Ti2V4O9 in P-3c1, at 600 K by r2SCAN+U → 50% thermal conductivity accumulation frequency 89 cm⁻¹, 90% thermal conductivity accumulation frequency 238 cm⁻¹
NiPt2Se6 in C2/m by r2SCAN+rVV10 → 1D u_rms(Ni) at 0 K 0.040 Å, 1D u_rms(Pt) at 0 K 0.029 Å, 1D u_rms(Se) at 0 K 0.040 Å